Calculated properties

Within GGA-PBEsol, rock-salt HfN is found to have a cell length a of 4.502 Å. In experiments on it, a = 4.526 Å (cubic). Within r2SCAN ΔSCF, a Ga atom occupying a Zn lattice site paired with a Li atom occupying a Zn lattice site in wurtzite ZnO (P63mc) (charge 0, atom: Ga with 4 O at 1.84 to 1.89 Å, part of the defect) (remark: such values missed their lab check, which had only other elements) is found to have a Ga 2p core-level shift with respect to Ga_Zn in the +1 charge state of -0.52 eV, an initial-state Ga 2p binding-energy shift with respect to the Ga_Zn defect with charge +1 of -0.54 eV and a final-state contribution to the Ga 2p core-level shift relative to Ga on the Zn site in charge state +1 of 0.02 eV. Within optB88-vdW//rev-vdW-DF2, the reaction Ti(N(CH3)2)2Cl2* → Ti(N(CH3)2)Cl2* + N(CH3)2* on N/Ti-terminated TiN(100) (remark: this method puts whole depositions too far uphill) is found to have an energy change of the surface reaction, each species adsorbed on its own of 1.10 eV. Within PBEsol + Boltzmann transport, MgPd5P (P4/mmm) (remark: the same calculation in r2SCAN missed its lab check) is found to have a phonon-limited electrical resistivity along a at 295 K of 13.6 micro-ohm cm, a ρc(295 K), phonon-limited of 9.14 micro-ohm cm and a direction-averaged phonon-limited resistivity at 295 K of 11.7 micro-ohm cm. An ordered monolayer of the carboxylic acid C13H10O2 (R-COOH → RCOO* + H*, R = biphenyl-4-yl, H* on a surface anion) on pristine (0001) face of the α polymorph of Al2O3 (coverage 3.41 molecules nm⁻², 2 per surface cell) was studied in r2SCAN+rVV10 on rev-vdW-DF2 geometries (remark: not checked against measurements), where its grafting energy per molecule from the vapour onto the ungrafted surface (favourable when negative) equals -3.05 eV. Within r2SCAN+rVV10, W(CO)6 on amorphous Si3N4 (4.3 NH2 and 4.3 NH per nm²) (molecularly adsorbed at 0.86 per nm²) (remark: one small patch, and a learned potential made the glass; the surface is metastable, as it has a lower form; at best metastable, as a reacted form is lower in r2SCAN+rVV10) is found to have a net charge of the adsorbed species by Bader partitioning of -0.04 e and a vacuum level shift upon adsorption of 0.30 eV. the gas-phase dissociative electron attachment e⁻ + ZnMe(NMe2) → Zn(NMe2) + CH3⁻ was studied in B2GP-PLYP-D3(BJ)//ωB97X-D3(BJ) (remark: not checked against measurements), where its thermochemical onset at 0 K equals 3.21 eV. Within HSE, a Mn atom occupying a Si lattice site in 4H-SiC (Si_h site, net magnetic moment 2 μB when the charge is +1 and 3 μB when it is 0) (remark: from an extrapolated curve; such barriers missed their lab check, and real ones can be far lower) is found to have an electron capture barrier Eb (classical, CCD, initial charge state q = +1) of 1.76 eV. Within a mean-field microkinetic model on r2SCAN+rVV10//rev-vdW-DF2 (worse than guessing on published processes), three-step thermal ALD of Mo on the Mo(110) surface with sequential Mo(CH2CHCHCH2)3, O2 and CH3OH exposures (doses: 10 Pa for 2 s then 100 Pa for 10 s then 100 Pa for 10 s, with 5 s purges) (remark: this model missed its lab check; the precursor already loosens a ligand as it lands; the model has no sink for the precursor's carbon, so any that stays limits growth; saturation is unsure, as dense layers rebuild the surface; no growth of Mo; that may be false, as this functional puts deposition too far uphill) is found to have a net areal density of Mo atoms added per cycle at 300 °C of 0.12 atoms/nm² and a net areal density of Mo atoms added per cycle at 400 °C of 0.12 atoms/nm². Within transition-state theory on r2SCAN+rVV10, a single Cu adatom on Cu(111) with Bi in a quarter of its top layer (remark: not checked against measurements; the added element's arrangement is assumed) is found to have a hopping rate per path in the easiest direction at 25 °C of 300000 s⁻¹, a hopping rate per path in the easiest direction at 100 °C of 7.2e+06 s⁻¹, a hopping rate per path in the easiest direction at 250 °C of 2.7e+08 s⁻¹ and a hopping rate per path in the easiest direction at 400 °C of 2e+09 s⁻¹. An O atom (neighbours Ga at 1.80 Å (which has 4 O), Ga at 1.84 Å (3 O), In at 2.21 Å (6 O); 2.9 Å from the defect) at an O vacancy (charge +1; the missing O was bonded to 1 In, 1 Ga and 2 Zn; nearest metals Ga at 1.9 Å, Zn at 2.2 Å, Zn at 2.2 Å, In at 2.9 Å and Ga at 3.2 Å) in amorphous In-Ga-Zn oxide (In:Ga:Zn = 4:2:3) was studied in r²SCAN (remark: a learned potential made the glass; this form is never the stable one in HSE06), where its local s spin magnetization inside the PAW sphere equals 0.003 electrons and its atomic p spin population (PAW sphere) equals 0.040 electrons. An In atom (bonded to 6 O; to 5 O without the defect; 3.01 Å from the defect) at interstitial H (charge +1; as a hydroxyl; nearest metals In at 2.6 Å, Zn at 2.6 Å, In at 2.7 Å, In at 2.9 Å and In at 3.0 Å) in In-Zn-O in the amorphous phase (In:Zn at. ratio 1:1) was studied in LAK on r2SCAN geometries (remark: such values missed their lab check, which had only other elements; a learned potential made the glass; includes a lasting rearrangement of the glass), where its indium-115 quadrupolar coupling C_Q equals -146 MHz. orthorhombic RuMo2B2 (Pnnm) (r2SCAN cell and atomic positions, with b > a > c) was studied in GGA-PBEsol, where its average Fermi velocity equals 3.10 ×10⁵ m/s. An O atom (neighbours Ga at 1.87 Å (which has 3 O), In at 2.14 Å (6 O), In at 2.32 Å (5 O); 3.74 Å from the defect) at an O vacancy holding one H (charge -1; as H on metal; the missing O was bonded to 1 Ga and 2 Zn; nearest metals Zn at 2.0 Å, Zn at 2.0 Å, Ga at 2.1 Å, In at 2.6 Å and Ga at 3.3 Å) in amorphous In-Ga-Zn oxide (In:Ga:Zn = 5:1:3) was studied in HSE06 on r2SCAN geometries (remark: such values missed their lab check; a learned potential made the glass; metals trap two of the electrons, and in HSE06 such forms are almost never as stable as charge +1), where its ¹⁷O NMR quadrupolar coupling parameter C_Q equals 2.66 MHz and its EFG asymmetry parameter η equals 0.77. Within RPBE//r2SCAN+rVV10, the reaction O-H* + HfCp(NMe2)3 → O-Hf(NMe2)3* + CpH (first ligand exchange) on α-cristobalite SiO2(101) with single silanols (one OH per surface Si) at 4.9 per nm² (slab model with a 1.63 nm² lateral cell) (remark: not checked against measurements) is found to have an adsorption energy before reaction (negative if bound) of 0.39 eV and a reaction energy at the most stable site found, from separated reactants to separated products of -0.33 eV. an O vacancy near the interface of HfO2/SiO2 on Si0.75Ge0.25(001) strained to Si (0.3 Å into the Si0.75Ge0.25 from interface 1, the upper (001) face of Si0.75Ge0.25 against SiO2, total charge 0, reaction: Si-Si + HF → Si-F + H-Si) was studied in r2SCAN+rVV10 + transition-state theory with a kT/h prefactor (remark: one path at one site in one model; not checked against measurements), where its log10 of the ZPE-corrected forward rate constant in s⁻¹ at 125 °C equals 0.1, its log10 of the ZPE-corrected forward rate constant in s⁻¹ at 400 °C equals 5.5, its log10 of the ZPE-corrected reverse rate constant in s⁻¹ at 125 °C equals -7.3 and its log10 of the ZPE-corrected reverse rate constant in s⁻¹ at 400 °C equals 1.2. Within r2SCAN ΔSCF, an In atom (with a share of the trapped electrons; neighbours O at 2.14, 2.23 and 2.27 Å; nearest metal In at 2.88 Å; 3.55 Å from the defect) at interstitial H (charge -1; as a hydroxyl; nearest metals Zn at 2.2 Å, In at 2.4 Å, In at 2.6 Å, Ga at 2.7 Å and Zn at 3.2 Å) in amorphous In-Ga-Zn oxide (In:Ga:Zn = 4:1:1) (remark: not checked against measurements; a learned potential made the glass; the structure isn't a minimum in HSE06; metals trap two of the electrons, and in HSE06 such forms are almost never as stable as charge +1; includes a lasting rearrangement of the glass; without the cell's charged background, about 0.2 eV higher per unit of positive charge) is found to have an EB(In 3d) − ⟨EB(In 3d, defect-free film)⟩ of -0.19 eV. Within LAK + defect scattering theory, the Si vacancy in orthorhombic CaSi (Cmcm) (remark: not checked against measurements) is found to have a direction-averaged residual resistivity per atomic percent in the dilute limit of 72.4 μΩ cm per at.%. Within r2SCAN+rVV10, zinc blende AlN with Zr on 18.8% of the cation sites and compensating vacancies on 6.25% of the cation sites (stress-free, one quasi-random Al36Zr9N48 cell) (remark: the same calculation in HSE06 missed its lab check) is found to have a theoretical bandgap energy (counting any defect levels) of 1.8 eV. A C atom (bonded to H and 2 C, and to 2 Ru and Al of the surface; one of 3 alike) of intact adsorbed NiCp2 on bare RuAl(110) (coverage 1.00 per nm²) was studied in r2SCAN ΔSCF on r2SCAN+rVV10 geometries (remark: not checked against measurements; partly dissociated, with a bond stretched by over 18%), where its XPS chemical shift of C 1s vs. C bonded to 4 H in CH4(g) (adsorbate-free surface work function added) equals -1.34 eV, its initial-state contribution to ΔCEBE(C 1s) w.r.t. C bonded to 4 H in an isolated CH4 molecule, with the work function φ of the adsorbate-free slab added equals 2.96 eV and its core-hole relaxation component of the carbon 1s binding energy shift relative to C bonded to 4 H in an isolated CH4 molecule, vacuum-aligned by adding the work function of the adsorbate-free slab equals -4.30 eV. Within transition-state theory on optB88-vdW//r2SCAN+rVV10, tetrakis(dimethylamido)hafnium adsorbed on a full inhibitor layer of aniline (bound by aniline + OH* → C6H6N* + H2O; 3.6 per nm²) on wurtzite CoO(0001) with 5.7 bridging OH per nm² (a model of native cobalt oxide) (at a gas pressure of 10 Pa, in a 1.40 nm² simulation cell) (remark: not checked against measurements; this method nearly closes the oxide's gap; with estimated vibrations) is found to have a log10 of the equilibrium fractional coverage by the intact molecule at 250 °C, ignoring reactions of -6.2. the W–Ir pair (neutral atoms, isolated) (zero of energy at infinitely separated atoms, lowest electronic state obtained) was studied in scalar-relativistic ωB97M-V (remark: not checked against measurements), where its interatomic potential energy U(r) at r = 1 Å equals 285.2 eV. Within r2SCAN+rVV10, the band of the Ga-H stretch of GaH bonded to three N (one mode per cell) at the reacting site after the step H2(g) → H* + H* (at an adatom and the nearest rest atom (bare Ga and bare Ga)) on clean GaN(0001)-2×2 with Ga adatoms (computational cell 1.0 nm² in area) (remark: the product may have lower forms) is found to have a mean length of the bonds involved in the stretch of 1.551 Å and a Cartesian IFC between the bonded atoms in the bond direction of 12.8 eV/Å². Within LAK ΔSCF on r2SCAN geometries, a Ga atom (neighbours O at 1.83, 1.87 and 1.95 Å; H at 1.53 Å; nearest metal Zn at 2.78 Å; 1.53 Å from the defect) at an O vacancy holding one H (charge -1; as H on metal; the missing O was bonded to 1 Ga and 2 Zn; nearest metals Zn at 1.6 Å, Ga at 1.6 Å, Zn at 2.2 Å, Zn at 2.6 Å and In at 3.3 Å) in amorphous In-Ga-Zn-O (In:Ga:Zn = 2:1:1) (remark: not checked against measurements; a learned potential made the glass; the structure isn't a minimum in HSE06; it may ionize in a larger cell; metals trap two of the electrons, and in HSE06 such forms are almost never as stable as charge +1; without the cell's charged background, about 0.2 eV higher per unit of positive charge) is found to have an EB(Ga 2p) − ⟨EB(Ga 2p, defect-free film)⟩ of 0.20 eV.